Calculated properties

DFT (r2SCAN) run on Mo₂WO₉ (Cmmm, no. 65) (remark: doubtful: the gap is so narrow that the bands may be inverted) finished: conduction-band effective mass = 0.23 m₀
r²SCAN+rVV10 run on In₃Ga₃B₂N₈ (Cm, no. 8) finished: conduction-band effective mass = 0.15 m₀
vdW-DF-cx run on AlCl3 (C2/m), sheet, 1 layer (remark: doubtful) finished: conduction-band effective mass = 1.50 m₀
DFT (PBE) run on Ga₅PAs₄ (R3m, no. 160) finished: conduction-band effective mass = 0.03 m₀
DFT-LDA run on BiSb5Se3Te6 (Cm), sheet, 1 layer finished: conduction-band effective mass = 0.10 m₀
r²SCAN+D3(BJ)-ATM run on K4CdAsP (R3m) finished: conduction-band effective mass = 0.27 m₀
DFT-LDA run on beta-GaS (P63/mmc), sheet, 1 layer (remark: doubtful) finished: conduction-band effective mass = 0.50 m₀
WC run on Sr₂Pt₃O₈ (R-3m, no. 166) finished: conduction-band effective mass = 2.06 m₀
DFT-LDA run on Ba2Ca2Hf3TiO12 (P-4) (remark: doubtful) finished: conduction-band effective mass = 0.86 m₀
rev-vdW-DF2 run on SrCaCl4 (R-3m) finished: conduction-band effective mass = 0.37 m₀
DFT (PBEsol) run on Cs₃RbBr₂I₂ (I4mm, no. 107) finished: conduction-band effective mass = 0.29 m₀
r²SCAN+D4 run on In₂SeS (R3m, no. 160), 2D slab, 1 monolayer finished: conduction-band effective mass = 0.23 m₀
rSCAN run on Hf₂TiS₆ (C2/m, no. 12), 2D slab, 1 monolayer finished: conduction-band effective mass = 0.55 m₀
DFT (PBEsol) run on Ge₂HfSiN₄O₂ (P1, no. 1) finished: conduction-band effective mass = 0.44 m₀
PBE+D3(BJ) run on PbZnSeTe (R3m) finished: conduction-band effective mass = 0.28 m₀
PBE+D3(BJ) run on Sb2Se3 (Pnma), sheet, 3 layers (remark: doubtful) finished: conduction-band effective mass = 0.24 m₀